Simulation summary

formula & system & theory & remark & result \\
\hline
reaction CCHCCHO* + O* → CCHCCO* + OH* on the Ru(10$\bar{1}$5) surface & - & harmonic transition-state theory on optB88-vdW//rev-vdW-DF2 & the same calculation in rev-vdW-DF2 missed its lab check on barriers; a much lower path may exist & log10 k$_{fwd}$ (s⁻¹ per site, unit coverages) at 200 °C -9.1; log10 k$_{fwd}$ (s⁻¹ per site, unit coverages) at 300 °C -5.1; log10 k$_{fwd}$ (s⁻¹ per site, unit coverages) at 400 °C -2.3; log10 of the reverse rate coefficient in s⁻¹ per surface site at 300 °C, for unit coverages of the reacting species -1.2 \\
elementary step CHC* → CH* + C* over Mo(110) in the presence of 6.2 preadsorbed O* per nm² & 1.12 nm² cell & harmonic transition-state theory on r²SCAN+rVV10//rev-vdW-DF2 & the same calculation in rev-vdW-DF2 missed its lab check on clean surfaces' barriers & log10 k$_{fwd}$ (s⁻¹) at 200 °C -2.0; log10 k$_{fwd}$ (s⁻¹) at 300 °C 0.6; log10 k$_{fwd}$ (s⁻¹) at 400 °C 2.5 \\